DFT results

r²SCAN gives TiAlO3 [Pnma] (-1.5% uniaxial strain along [010]) an average volume per atom of 8.9 A^3/atom. r²SCAN predicts that Pd2AlSn [P21/c] has an average volume per atom of 17.4 A^3/atom. r²SCAN gives Ca2LaNbO6 [P21/c] (+1% uniaxial strain along [001]) an average electron effective mass of 1.17 m₀. GGA-PBEsol predicts that Zr3AlS [Cmcm] has a DOS within ~0.2 eV of EF of 0.779 states/eV per atom, a Voigt–Reuss–Hill shear modulus of 52.08 GPa, a VRH Young's modulus of 137.2 GPa, a ν (Hill average) of 0.318, a vL (polycrystal) of 5.876 km/s and an isotropic aggregate VS of 3.038 km/s. GGA-PBEsol predicts that Sr3Ga2SnGe [Imm2] has an average volume per atom of 28.4 A^3/atom. r²SCAN gives Zn4SiGeO8 [C2/m] an average volume per atom of 10.1 A^3/atom. MACE-MPA-0 (machine-learned potential) gives Ir7In [Fm-3m] (on the lattice of Pt7In) a vL (polycrystal) of 4.397 km/s, an isotropic aggregate VS of 2.522 km/s and a Debye temperature from elastic constants of 330.4 K. GFN1-xTB (tight binding) gives W2S3Se [Cm] (+2.4% biaxial strain in the (100) plane) (remark: doubtful: it relaxed to a cell whose proportions differ from the given one's by over 8%) a hole effective mass (harmonic mean over directions) of 0.557 m₀, an elastic strain energy of 13.71 meV per atom and an average in-plane normal stress (+ tensile, − compressive) of 5.102 GPa.